Calculated properties

| crystal | case | theory | remark | transition level above valence band of amorphous InGaZn4O7 (+3/+2) [eV] |
|---|---|---|---|---|
| N substituting for O near the a-Al2O3/a-InGaZn4O7 interface | 6.4 Å deep in a-InGaZn4O7, measured from interface 1 | DFT-r2SCAN | one site in one model; a metastable level in HSE06; the glass itself may hold the carrier; includes a wider rearrangement of the stack; the same calculation in HSE06 missed its lab check | 0.42 |